Pt2CoRu5Al8 [I4/mmm], under biaxial strain of -1% in the (100) plane by GGA-PBEsol -> density of states within about 0.4 eV of the Fermi energy 0.511 states/eV per atom, strain energy per atom 3.665 meV atom⁻¹, average in-plane normal stress (+ tensile, − compressive) -4.466 GPa
FeRh2Al [P4/mmm], parallel spins by r²SCAN -> density of states within about 0.4 eV of the Fermi energy 0.503 states/eV per atom, spin polarization near EF -48.33 %, maximum spin magnetic moment on a single atom 3.510 μB
CrPt5P [P4/mmm], two-up, one-down spin sequence by DFT-LDA -> density of states within about 0.4 eV of the Fermi energy 0.788 states/eV per atom, spin polarization near EF 21.16 %, maximum spin magnetic moment on a single atom 2.824 μB, E − E(FM start) 84.63 meV per Cr atom
USb2 (uranium diantimonide) [P4/nmm], uniaxially strained by +1.5% along [100] by GGA-PBEsol -> density of states within about 0.4 eV of the Fermi energy 2.138 states/eV per atom, maximum spin magnetic moment on a single atom 1.825 μB, strain energy per atom 0.831 meV atom⁻¹, uniaxial stress σ (positive in tension) 0.752 GPa; vs experimental value: unstrained USb2 (ZrSiS type, P4/nmm): ordered moment 1.9 μB (for U)
MoAl5 [P321] by HSE -> density of states within about 0.4 eV of the Fermi energy 0.187 states/eV per atom
Hf2Ta3Al6 [Cmmm], on the lattice of Ta3W2Al6 by GGA-PBEsol -> density of states within about 0.4 eV of the Fermi energy 0.656 states/eV per atom
Zr5SnSi2 [I4/mcm] by r²SCAN -> density of states within about 0.4 eV of the Fermi energy 0.937 states/eV per atom
TiAg6Al5 [Cmmm] by r²SCAN -> density of states within about 0.4 eV of the Fermi energy 0.407 states/eV per atom
Mn3Fe6Ni4Pd2 [P-1], on the lattice of Mn3Fe6Co2Ni4 by GGA-PBEsol (remark: doubtful) -> density of states within about 0.4 eV of the Fermi energy 1.299 states/eV per atom, spin polarization near EF -13.20 %, maximum spin magnetic moment on a single atom 1.229 μB
Y4Sb3Bi [Cmmm] by HSE -> density of states within about 0.4 eV of the Fermi energy 0.088 states/eV per atom
Pd4CuNiIn6 [I4/mmm] by HSEsol -> density of states within about 0.4 eV of the Fermi energy 0.222 states/eV per atom
Ni5Co2SiGe3 [P3m1], applied [1-100]–[11-20] shear of +3.6% by GGA-PBEsol -> density of states within about 0.4 eV of the Fermi energy 0.663 states/eV per atom, strain energy per atom 2.951 meV atom⁻¹, shear component of the stress tensor 2.260 GPa